Calculated properties

1. NaHSeO₄(011) in #14, terminated by O over O and O, from the bulk band edges: HSE06 IP 9.12 eV
2. La₃NbO₇(101) in #63, terminated by half a layer of O over O and O, from the bulk band edges: HSE06 IP 6.65 eV
3. BaSr4O5 in C2/m, (31-2) surface, ending in BaSr4O5 over BaSr4O5, from the bulk band edges: r2SCAN IP 3.84 eV
4. CaBiS₂F(112) in #129, terminated by S (out of CaS) over Bi, half a layer of F, S, Ca (out of CaS) and CaS, from the bulk band edges: HSE06 IP 5.13 eV
5. Sr₃Ga₂O₆(103) in #139, terminated by O over Sr, from the bulk band edges: r2SCAN IP 5.27 eV
6. 15R-ZnS(01-12), terminated by half a layer of S over Zn, S and Zn, from the bulk band edges: r2SCAN IP 6.50 eV; vs experiment: ZnS (phase not stated): ionisation energy = 7.5 eV (photothreshold)
7. Sr3CaCu4O8 in Pmmm, (010) surface, ending in Cu4O4 over Sr3CaO4, from the bulk band edges: r2SCAN IP 5.97 eV
8. Mg3NF3 in Pm-3m, (210) surface, ending in MgF2 over Mg2NF, from the bulk band edges: HSE06 IP 6.59 eV
9. CuAlSeS(101) in #24, terminated by Cu over Se, from the bulk band edges: r2SCAN IP 5.27 eV
10. MgCd₇Te₈(100) in #216, terminated by half a layer of Cd over 4 Te, from the bulk band edges: r²SCAN+rVV10 IP 5.42 eV
11. Bi2B8O15 in P-1, (001) surface, ending in O over BiB2O2, from the bulk band edges: r2SCAN IP 5.23 eV
12. Ca3CuIrO6 in C2/c, (110) surface, ending in CaO over O, from the bulk band edges: r2SCAN IP 3.80 eV
13. SrLa₂O₄(110) in #227, terminated by half a layer of La over O, from the bulk band edges: r2SCAN IP 4.18 eV
14. MgSe₂(010) in #58, terminated by Se over Mg, from the bulk band edges: r2SCAN IP 5.53 eV
15. BiAl₂S₄(110) in #126, terminated by half a layer of Bi over S, from the bulk band edges: HSE06 IP 5.94 eV
16. K₄(H₆TeO₆)(P₄O₁₂)·2H₂O(11-1) in #15, terminated by HO (out of KHO) over half a layer of H, O, H (out of HOP), HO (out of HO₃), O (out of KH₂O), TeO (out of TeO₂), KH₂ (out of KH₂O), HO₃, OP (out of HOP) and O, from the bulk band edges: HSE06 IP 8.05 eV
17. La₁₀S₁₉(001) in #86, terminated by 2 S over S, from the bulk band edges: HSE06 IP 5.94 eV
18. Ag₂SiS₃(100) in #36, terminated by AgS over SiS, from the bulk band edges: r2SCAN IP 5.80 eV
19. Y₂O₂(CN₂) in #194, (10-10) face, terminated by half a layer of CN₂ over YO, from the bulk band edges: r2SCAN IP 6.11 eV
20. La₃MnAlS₇(11-20) in #173, terminated by La over LaS₂, from the bulk band edges: HSE06 IP 4.66 eV
21. CaNiP₂O₇(100) in #2, terminated by O over O, from the bulk band edges: HSE06 IP 9.18 eV
22. red ZnP₂(101), terminated by Zn (out of ZnP) over P (out of ZnP) and P, from the bulk band edges: HSE06 IP 5.58 eV
23. Bi2O2Te in I4/mmm, (101) surface, ending in half a plane of Te over O, from the bulk band edges: r2SCAN IP 5.11 eV
24. AlCl3 in C2/m, (110) surface, ending in Cl over Al, from the bulk band edges: r²SCAN+rVV10 IP 9.23 eV